DFT results

| formula | space group | system | functional | remark | result |
|---|---|---|---|---|---|
| Al4SnS4 | Pa-3 | - | DFT (r2SCAN) | without LO-TO splitting | highest Γ-point phonon frequency 457 cm-1 |
| RhO(OH) | R3m | compare: structure | PBEsol against the same structure | - | E − E_ref (PBEsol, ref: lower-energy structure in the trial report) 44 meV per atom |
| hexagonal Nb4WSnC4 | P-6m2, no. 187 | - | PBEsol, at 300 K with vibrations | - | finite-temperature volume V at 300 K (DFT-PBEsol, vibrations included) 12.64 Å³ per atom |
| SnGe2Te3 | P3m1 | - | r²SCAN+rVV10 | - | enthalpy of formation -0.11 eV atom⁻¹ |
| monoclinic Sr2GeS4 | P21, no. 4 | - | r²SCAN+rVV10 | - | pressure dependence of the mean index of refraction d⟨n⟩/dP 23.10 10⁻³ per GPa; maximum stress-optic coefficient 13.32 per TPa; highest AO figure of merit for longitudinal acoustic waves 27.71 10⁻¹⁵ s³/kg; max. Brillouin FOM (n⁷p²/ρv) 618 10⁻⁹ m² s/kg |
| rhombohedral Li2Hg2Al | R-3m, no. 166 | - | DFT (r2SCAN) | - | enthalpy of formation -0.25 eV atom⁻¹ |
| TlTaF6 | R-3 | - | DFT (r2SCAN) | - | average volume per atom 16.3 Å³ per atom |
| orthorhombic gold monoiodide | Cmme, no. 67 | - | hybrid DFT (HSE06) | - | theoretical band gap 1.91 eV |